With at 0 K, the Pockels tensor, we obtain for trigonal LiSbP₂Se₆ (P-31c) a largest clamped Pockels coefficient r of 0.00 pm/V, a largest clamped n³r over the permittivity along the field of 0.00 pm/V and a clamped n³r in the best direction of 0.0 pm/V.
Calculations on TlGeBr2Cl (Cm) with r2SCAN+rVV10 yield a density of 4.86 g/cm³, an energy above competing phases of 46 meV/atom and a cohesive energy of 2.96 eV/atom.
With vdW-DF-cx, we obtain for rhombohedral germanium(II) selenide a density of 5.64 g/cm³ and an energy above competing phases of -98 meV/atom. As measured, GeSe (Pnma) has a density of 5.6 g/cm³.
With r2SCAN+rVV10, we obtain for Sr2SnCl6 (P-62m) a net magnetic moment of 0.00 μB/atom.
Calculations on monoclinic TlGa₃O₆ (Cm) with HSE06 hybrid DFT yield a volume of 11.8 Å³/atom.
With DD-r2SCANH with spin-orbit coupling, we obtain for rhombohedral LiAgSn₂Te₃ (R3m) an excess of the least direct gap over the band gap by DD-r2SCANH of 0.00 eV.
Calculations on Lu2PClF (P-3m1) with r2SCAN+rVV10 yield a net magnetic moment of 0.00 μB/atom.
With PBE0, we obtain for monoclinic Ac₂MgThO₆ (P2₁/c) a band gap by PBE0 of 6.27 eV.
Calculations on trigonal Sc₂PBr₂ (P-3m1) with r2SCAN+rVV10 yield a theoretical band gap of 0.00 eV.
Calculations on TiTa4C5 (I4/mmm) with r2SCAN meta-GGA yield a formation energy of -0.78 eV/atom.
With r2SCAN meta-GGA, we obtain for orthorhombic Ba₂Bi₂O₅ (Pbam) a density of 7.86 g/cm³, an energy above competing phases of 22 meV/atom and a cohesive energy of 4.61 eV/atom.
Calculations on hexagonal Ba₂AgPS (P6₃/mmc) (gap: HSE06, wavelength: 589, thickness: 500) with r2SCAN with independent particles and HSE06's gap yield an electronic permittivity by independent particles of 7.38.
Calculations on TlPd2Se3 (R-3m) with r2SCAN+rVV10 (remark: without LO-TO splitting) yield a highest zone-center phonon frequency of 241 cm-1.
Calculations on Pd5SiBi (P4/mmm) with DFT (PBEsol) yield a phonon-limited resistivity at 300 K of 21.8 μΩ cm.
Calculations on tetragonal Cu₃S₂ (P-42₁m) with DFT (PBEsol) yield a net magnetic moment of 0.00 μB/atom.
With rev-vdW-DF2, we obtain for β-titanous chloride a net magnetic moment of 0.00 μB/atom.
With r2SCAN+D4, we obtain for triclinic Y₂AsO₃F₃ (P-1) a formation energy of -3.46 eV/atom.
With r2SCAN meta-GGA, we obtain for RbIr2P2 (I4/mmm) a formation energy of -0.75 eV/atom.
With HSE06 hybrid DFT, we obtain for orthorhombic Y₂Se₃Br (Immm) a theoretical least direct gap of 1.22 eV.
Calculations on tetragonal RuBe₂ (I4/mmm) with r2SCAN meta-GGA yield a volume of 10.0 Å³/atom.
With r2SCAN+rVV10, we obtain for monoclinic Ca₂BeI₆ (Cm) a net magnetic moment of 0.00 μB/atom.
Calculations on alpha-trisilicon tetranitride with r2SCAN meta-GGA yield a net magnetic moment of 0.00 μB/atom.
Calculations on trigonal Tl₂Bi₂SnO₆ (P-3) with r2SCAN+rVV10 yield a net magnetic moment of 0.00 μB/atom.
Calculations on monoclinic trilithium niobate (P2₁/m) with r2SCAN+rVV10 yield a net magnetic moment of 0.00 μB/atom.